Simulation summary

DD-r²SCANH gives chalcopyrite silver gallium sulfide [I-42d] (under uniaxial strain of +2.4% in the [110] direction, other dimensions fixed) a calculated lowest direct band-gap energy E_dir of 2.563 eV. In experiments on unstrained AgGaS2 (I-42d), the band gap is 2.56 eV.
LDA gives WVC2 [Amm2] (remark: doubtful: it includes the strain energy of another functional's geometry) a formation energy from the elements of -0.2 eV atom⁻¹.
HSE06 gives ZnInGaSeS2Te [P1] (remark: doubtful: it includes the strain energy of another functional's geometry) an enthalpy of mixing ΔH_mix from the P1 end members ZnInGaSe3Te and ZnInGaS3Te of 2.147 meV atom⁻¹.
TM gives TiTaAu [P4/nmm] a V/N of 17 A^3/atom.